- ScZrPdN [Cmcm]: DFT-r2SCAN root-mean-square band velocity at EF 3.06 10⁵ m/s, plasma frequency anisotropy ωp,max/ωp,min 1.82
- Ta2Te3 [C2/m]: DFT-r2SCAN root-mean-square band velocity at EF 2.61 10⁵ m/s, difference between the maximum and minimum plasma frequencies (r2SCAN) 0.69 eV
- LuOsB2 [Pnma]: DFT-r2SCAN root-mean-square band velocity at EF 2.24 10⁵ m/s
- K2Rh3S6 [P-31m]: DFT-r2SCAN root-mean-square band velocity at EF 1.59 10⁵ m/s, intermediate-to-minimum plasma frequency ratio 1.4
- Mn2Cu4GaAl [R-3m]: DFT-r2SCAN root-mean-square band velocity at EF 8.74 10⁵ m/s, ω_p²(majority spin) − ω_p²(minority spin) 25.3 eV²
- cubic perovskite strontium molybdate(IV): DFT-r2SCAN root-mean-square band velocity at EF 4.40 10⁵ m/s
- Mn3CuAu [P4/nmm]: DFT-r2SCAN root-mean-square band velocity at EF 5.71 10⁵ m/s
- Hf5Tc2Ni3Sb5 [C2]: DFT-r2SCAN root-mean-square band velocity at EF 1.39 10⁵ m/s
- ReGa3 [P4_2/mnm]: DFT-r2SCAN root-mean-square band velocity at EF 2.16 10⁵ m/s
- Ca3Rh2Ge3 [Cmcm]: DFT-r2SCAN root-mean-square band velocity at EF 3.96 10⁵ m/s
- YNi3Ge2 [P6/mmm]: DFT-r2SCAN root-mean-square band velocity at EF 4.33 10⁵ m/s, plasma frequency anisotropy ωp,max/ωp,min 1.60
- Ba4AlSi3 [Pmc2_1]: DFT-r2SCAN root-mean-square band velocity at EF 2.71 10⁵ m/s
- ZrMoSi [Pnma]: DFT-r2SCAN root-mean-square band velocity at EF 3.61 10⁵ m/s
- Ru4AlSi3 [R3]: DFT-r2SCAN root-mean-square band velocity at EF 3.25 10⁵ m/s
- CaNi2As2 [I4/mmm]: DFT-r2SCAN root-mean-square band velocity at EF 5.71 10⁵ m/s
- V3Fe3H [P4/mmm]: DFT-r2SCAN root-mean-square band velocity at EF 3.72 10⁵ m/s, ω_p²(majority spin) − ω_p²(minority spin) -0.7 eV²